Simulation summary

[HSE] InGaNAs in R3m: volume = 19.0 A^3/atom
[GGA-PBEsol] Mg3HgO4 in C2/m: bulk elastic modulus = 144 GPa
[r²SCAN] cubic CrPt3 in Pm-3m, lattice fixed to that of CrAu3 (remark: without LO-TO splitting): highest optical phonon frequency at Γ = 138 cm^-1
[PBEsol+DMFT] ZrTaNb2N4 in P4mm: computed VBM–CBM gap = 0.00 eV
[revM11] tetragonal Br2ClInMg in P4/mmm, +3% strain along the [110] axis, no transverse cell relaxation (remark: doubtful: the run may have ended in a false, metastable or unconverged electronic or spin state): computed VBM–CBM gap = 8.26 eV
[PET-OMAD-S (machine-learned potential)] monoclinic Al2GaN4Sc in Cm: ΔHf = -1.20 eV/atom
[optPBE-vdW] 3R-S2Ta: wavenumber of the lowest-lying optical phonon at the Brillouin zone centre (negative if imaginary) = 218.2 cm^-1
[r²SCAN] Ti2Pd3Ag in P4mm, on the lattice of Hf2Pd3Ag: ρλ figure of merit for c-axis transport = 27.39 10⁻¹⁶ Ω m²
[r²SCAN] WTaNb2C2 in P3m1: near-Fermi-level density of states (DOS, window half-width ≈ 0.2 eV) = 0.336 states/eV per atom, unscreened plasma energy averaged over polarisation directions = 4.475 eV, bare in-plane plasma frequency ωp,ab = 4.341 eV, c-axis unscreened plasma energy = 4.733 eV, ρ0λ averaged over transport directions = 14.59 10⁻¹⁶ Ω m², basal-plane ρλ = 15.10 10⁻¹⁶ Ω m²
[rMGGAC] Co2ZnSn in Fm-3m, +2.4% biaxial strain in the (110) plane (remark: doubtful: the run may have ended in a false, metastable or unconverged electronic or spin state): near-Fermi-level density of states (DOS, window half-width ≈ 0.2 eV) = 0.560 states/eV per atom, avg. Fermi velocity vF = 5.459 10⁵ m/s, spin polarization near the Fermi level = -28.88 %, highest spin moment of any atom = 1.018 μ_B
[CHGNet 0.3.0 (machine-learned potential)] orthorhombic In2RhY in Cmcm: volume = 22.2 A^3/atom
[r2SCAN+D3(BJ)] trigonal Bi2In2Se5 in P-3m1, -4.5% equibiaxial strain in (0001): wavenumber of the lowest-lying optical phonon at the Brillouin zone centre (negative if imaginary) = 24.86 cm^-1
[GGA-PBEsol] tetragonal HfSbTi in I4mm, lattice fixed to that of TiNbSb: basal-plane ρλ = 17.13 10⁻¹⁶ Ω m², ρλ figure of merit for c-axis transport = 8.433 10⁻¹⁶ Ω m²
[r²SCAN] rhombohedral PtSe in R3m, +1% equibiaxial strain in (0001): wavenumber of the lowest-lying optical phonon at the Brillouin zone centre (negative if imaginary) = 77.42 cm^-1
[HSE] hexagonal CdPRb in P63/mmc (remark: without LO-TO splitting): highest optical phonon frequency at Γ = 271 cm^-1
[HSE] orthorhombic AgIrPt2 in Pmmm: transverse wave speed cT in a polycrystalline solid = 2.065 km/s, Debye temperature from elastic constants = 278.2 K